DFT results

Crystal & Space group & Case & Functional & Remark & Result & measured \\
\hline
hexagonal Co$_3$N & - & - & DFT (PBEsol) & - & electronic DOS in a window of about ±0.4 eV centered on the Fermi energy 1.246 states/eV per atom; spin polarization around the Fermi energy -42.99 %; maximum atom-resolved spin moment 0.841 μB & - \\
tetragonal Sr$_2$Au$_3$Zn$_4$Sn & P-4m2, #115 & neutral zinc-site vacancy (V$_{\mathrm{Zn}}$) (site 2 of 3), 30-atom cell, from the pure elements & rev-vdW-DF2 & doubtful: it includes the strain energy of another functional's geometry & formation energy 0.87 eV & - \\
scheelite-type ScVO4 & I41/a & (001) surface, 5.3 Å film & DFT (r2SCAN) & - & E$_{surf}$ 0.66 J m-2 & - \\
orthorhombic FrRbMnF$_5$ & Pmmm, #47 & - & TM & - & maximum atom-resolved spin moment 3.604 μB & - \\
trigonal Pb$_3$SSe$_2$ & P-3m1, #164 & (11-20) face, 8.5 Å film & optB86b-vdW & - & E$_{vac}$ − E$_{VBM}$ 4.74 eV & - \\
Y6Rh5Ga & Immm & - & hybrid DFT (HSE06) & - & electronic DOS in a window of about ±0.4 eV centered on the Fermi energy 0.443 states/eV per atom & - \\
rhombohedral CoRhF$_6$ & R-3, #148 & (11-20) face, 9.9 Å film & HISS & doubtful: this k-mesh is coarse for a metal & E$_{vac}$ − E$_{VBM}$ 10.04 eV & - \\
trigonal Ru$_5$Rh$_3$Co$_4$ & P3m1, #156 & - & DFT (PBEsol) & - & formation energy 0.07 eV/atom & - \\
AuAl & Cmcm & Cd substituting for Al, 1 in 12 & DFT (PBEsol) & - & substitutional energy 0.63 eV & - \\
monoclinic Ba$_2$OHI & C2/m, #12 & (100) face, 12.2 Å film & DFT-LDA & - & calculated lowest direct band-gap energy E$_{dir}$ 3.179 eV & - \\
trigonal Pd$_2$TeSe$_6$ & P-31m, #162 & (11-20) face, 13.4 Å film & HSE12s & doubtful: it includes the strain energy of another functional's geometry & E$_{surf}$ -0.22 J m-2 & - \\
anatase TiO$_2$ & I4$_1$/amd, #141 & lanthanum at the titanium position (La$_{\mathrm{Ti}}$), 1 in 10 & DFT (PBEsol) & - & net spin magnetization integrated over the cell 1 μB; maximum atom-resolved spin moment 0.168 μB & - \\
SnAu2SbBi2 & Cm & - & vdW-DF3-opt2 & - & electronic DOS in a window of about ±0.4 eV centered on the Fermi energy 0.364 states/eV per atom & - \\
tetragonal Ni$_7$GaAs$_2$ & I4/mmm, #139 & silicon at the arsenic position (Si$_{\mathrm{As}}$), 1 in 10 & DFT (r2SCAN) & - & electronic DOS in a window of about ±0.4 eV centered on the Fermi energy 0.555 states/eV per atom & - \\
orthorhombic W$_3$CrB$_4$ & Imm2, #44 & (100) face, 6.1 Å film & hybrid DFT (HSE06) & - & electronic DOS in a window of about ±0.2 eV centered on the Fermi energy 0.362 states/eV per atom & - \\
WIr$_2$Ga & - & (110) film, about 10 Å thick, with In for the outermost Ga & DFT (r2SCAN) & - & vacuum work function 4.58 eV & - \\
monoclinic Ag$_2$Zn$_8$Ga & C2/m, #12 & (100) face, 20.1 Å film & hybrid DFT (HSE06) & - & vacuum work function 4.13 eV & - \\
monoclinic LuSbI$_6$ & C2, #5 & sheet, 3 layers & DFT-LDA & - & E$_{vac}$ − E$_{VBM}$ 6.36 eV & - \\
triclinic In$_2$AlPAs$_2$ & P1, #1 & neutral arsenic self-interstitial (As$_{\mathrm{i}}$), 24-atom cell, from the pure elements & MACE-MPA-0 (machine-learned potential) & - & formation energy 2.52 eV & - \\
tetragonal ScHf$_4$N$_4$ & I4/m, #87 & (001) face, 4.5 Å film & PET-OMat-S (machine-learned potential) & - & E$_{surf}$ 1.40 J m-2 & - \\
monoclinic Ga$_2$Al$_5$SiP$_2$Sb$_6$ & Cm, #8 & middle pair & DFT (r2SCAN) & doubtful: the reference from which the result counts may be unsound & pair interaction energy E$_{int}$ (negative values indicate attraction) -0.098 eV & - \\
MgGeP2 & I-42d & - & MVS & - & calculated largest energy gap near the Fermi level 1.981 eV; calculated HOMO-LUMO gap 1.981 eV & MgGeP2 (sphalerite, F-43m): band gap = 2.0 eV \\
orthorhombic Au$_4$Si & C222$_1$, #20 & (001) face, 3.9 Å film & HSE12s & doubtful & vacuum work function 4.63 eV & - \\
ZnCdGe2P2As2 & C2 & - & DFT (r2SCAN) & - & V/N 22.4 Å³ per atom & - \\
Pd2NiSb6 & P-31m & - & r²SCAN+rVV10 & doubtful: it includes the strain energy of another functional's geometry & formation energy -0.22 eV/atom & - \\
hexagonal NpIrSn & P-62m, #189 & antimony at the tin position (Sb$_{\mathrm{Sn}}$), 1 in 9 & DFT (PBEsol) & - & lattice parameter a 7.307 Å; c 3.972 Å; average of the 4 shortest interatomic distances from the doping site 2.741 Å; relative change in mean atomic volume 0.111 % & - \\
rhombohedral CdSnO$_3$ & R3c, #161 & - & mTASK & - & harmonic mean of the directional hole effective masses 1.988 m_e & - \\
trigonal Mo$_2$Zn & P-3m1, #164 & (10-10) face, 19.1 Å film & DFT-LDA & - & electronic DOS in a window of about ±0.2 eV centered on the Fermi energy 0.642 states/eV per atom & - \\
chalcopyrite ZnGeP$_2$ & - & lead at the zinc position (Pb$_{\mathrm{Zn}}$), 1 in 8 & r²SCAN+SOC & - & substitutional energy 3.15 eV & - \\
D019 MoCo3 & P63/mmc & V substituting for Co, 1 in 18 & DFT (PBEsol) & - & electronic DOS in a window of about ±0.4 eV centered on the Fermi energy 1.043 states/eV per atom; spin polarization around the Fermi energy 0.04 %; net spin magnetization integrated over the cell 1.67 μB; maximum atom-resolved spin moment 0.282 μB & - \\
cubic Al$_{12}$Si & Im-3, #204 & (001) face, 7.6 Å film & DFT (PBEsol) & doubtful & electronic DOS in a window of about ±0.2 eV centered on the Fermi energy 0.405 states/eV per atom & - \\
Y2Ni6Al3Tl & C2/m & - & DFT (r2SCAN) & - & electronic DOS in a window of about ±0.4 eV centered on the Fermi energy 0.723 states/eV per atom; ΔH$_{mix}$ relative to YNi$_3$Al$_2$ (Cmmm) and YNi$_3$Tl$_2$ (Cmmm) 2.413 meV/atom & - \\